DFT results

According to r2SCAN+rVV10, P-phase NaNbO3 in Pbcm has a cohesion energy of 6.07 eV/atom.
According to r2SCAN, ferberite (ferrous tungstate) in P2/c has a cohesion energy of 6.04 eV/atom.
Measurements on HgTe (F-43m) find a cohesive energy of 295 kJ/mol (heats of formation). At the r2SCAN level, zinc-blende mercury(II) telluride shows a cohesion energy of 1.57 eV/atom.
Experimentally, Zr (P63/mmc) has a cohesive energy of 6.31 eV per atom (heat of atomization). According to r2SCAN+rVV10, α-zirconium in P6_3/mmc has a cohesion energy of 5.97 eV/atom.
Experimentally, TiC (Fm-3m) has a cohesive energy of 328 kcal/mol, or 7.11 eV per atom. According to RPA, B1 titanium(IV) carbide (r2SCAN-optimized structure) has a cohesion energy of 6.75 eV/atom.
Experimentally, BeCl2 (phase not stated) has a cohesive energy of 1058.1 kJ/mol, or 3.6555 eV per atom (298 K, enthalpy of atomisation at 298.15 K). According to r2SCAN, α-BeCl2 in Ibam has a cohesion energy of 3.77 eV/atom.
At the r2SCAN+rVV10 level, scheelite SrWO4 in I41/a shows a cohesion energy of 6.55 eV/atom.
At the r2SCAN level, thorium oxide telluride in P4/nmm (remark: it relaxed far from the starting structure) shows a cohesion energy of 6.57 eV/atom.
At the r2SCAN level, A15 V3Ge in Pm-3n shows a cohesion energy of 4.84 eV/atom.
When CaI2 (P-3m1) is measured, the cohesive energy is 224.7 kcal/mol. At the r2SCAN level, calcium diiodide in P-3m1 shows a cohesion energy of 3.39 eV/atom.
In the lab, TaAl3 (I4/mmm) shows a cohesive energy of 4.79 eV per atom (DO22, derived from heat of formation). According to r2SCAN, D022 TaAl3 in I4/mmm has a cohesion energy of 5.04 eV/atom.
According to AFQMC, mercury(II) sulfate in Pmn2_1 (r2SCAN-optimized structure) has a cohesion energy of 3.56 eV/atom.
At the r2SCAN+rVV10 level, cubic silicon diphosphate in Pa-3 shows a cohesion energy of 5.70 eV/atom.
Experimentally, Ni3S2 (R32) has a cohesive energy of 4.3 eV per atom. At the r2SCAN level, Ni3S2 in R32 shows a cohesion energy of 4.41 eV/atom.
According to r2SCAN, fergusonite lanthanum orthoniobate has a cohesion energy of 7.05 eV/atom.
According to r2SCAN+rVV10, orthorhombic palladium diselenide has a cohesion energy of 3.60 eV/atom.
At the r2SCAN level, tetragonal zirconium trialuminide shows a cohesion energy of 4.65 eV/atom.
At the r2SCAN level, L12 Mn3Ir in Pm-3m shows a cohesion energy of 4.57 eV/atom.
At the r2SCAN level, Rb2Zn3(SeO3)4 in P21/c shows a cohesion energy of 3.70 eV/atom.
According to r2SCAN, La10OSe14 in I4_1/acd has a cohesion energy of 5.55 eV/atom.
At the r2SCAN+rVV10 level, La3CuO2S3 in Pnma shows a cohesion energy of 6.25 eV/atom.
At the r2SCAN level, rubidium silver vanadium sulfide (Rb2AgVS4) in Fddd shows a cohesion energy of 3.73 eV/atom.
At the r2SCAN+rVV10 level, Bi2Ge3O9 in P6_3/m shows a cohesion energy of 4.76 eV/atom.
According to r2SCAN+rVV10, dipotassium tetracyanozincate in Fd-3m has a cohesion energy of 5.06 eV/atom.
At the r2SCAN level, topaz-OH (Al2SiO4(OH)2) in Pnma shows a cohesion energy of 5.65 eV/atom.
Measurements on CoBr2 (P-3m1) find a cohesive energy of 3.1 eV per atom. According to r2SCAN+rVV10, cobaltous bromide in P-3m1 has a cohesion energy of 3.28 eV/atom.
At the r2SCAN level, CaCu5-type lanthanum pentanickel shows a cohesion energy of 4.77 eV/atom.
According to r2SCAN, B2 ScPt in Pm-3m has a cohesion energy of 6.16 eV/atom.
In experiments on SiI4 (Pa-3), the cohesive energy is 2.18 eV per atom (heats of formation). At the r2SCAN level, silicon(IV) iodide in Pa-3 shows a cohesion energy of 2.37 eV/atom.
At the r2SCAN level, Ni3P in I-4 shows a cohesion energy of 4.77 eV/atom.
According to r2SCAN+rVV10, L12 LuPt3 in Pm-3m has a cohesion energy of 6.86 eV/atom.
At the r2SCAN level, pyrite-type silicon diarsenide shows a cohesion energy of 3.44 eV/atom.